Simulation summary

Q: What does GFN1-xTB (tight binding) give for ordered Hf0.2Ti0.8N (Immm, No. 71) (sheared by +3.6% between the [010] and [001] axes)?
A: The energy difference ΔE with respect to the unstrained lattice is 3.788 meV per atom and the shear stress τ is 3.588 GPa.

Task: estimate the SevenNet-l3i5 (machine-learned potential) result for Ba2PCl (R-3m, No. 166) (+3% biaxial (10-10) strain at constant perpendicular cell length).
Answer: energy difference ΔE with respect to the unstrained lattice 11.37 meV per atom and avg. in-plane stress (+ = tension) 1.487 GPa

Task: estimate the r²SCAN result for BaAu5 (P6/mmm, No. 191) (+3% axial strain in the [1-100] direction).
Answer: energy difference ΔE with respect to the unstrained lattice 0.693 meV per atom and uniaxial stress σ (positive in tension) 0.675 GPa

Q: What does GFN1-xTB (tight binding) give for h-boron nitride (P6_3/mmc, No. 194) (+0.75% axial strain in the [1-100] direction)?
A: The energy difference ΔE with respect to the unstrained lattice is 1.233 meV per atom and the uniaxial stress σ (positive in tension) is 5.749 GPa.